Calculated properties

MACE-MPA-0+D3(BJ) (machine-learned potential) run on monoclinic Ag₂K₂SiGeO₆ (C2, No. 5) finished: average volume per atom = 15.0 Å³/atom